{"formula": "InGa2TeSe2", "sg": "Cm", "case": "sheet, 1 layer", "xc": "HSE12s", "remark": "doubtful", "valence band maximum below the vacuum level [eV]": 5.74}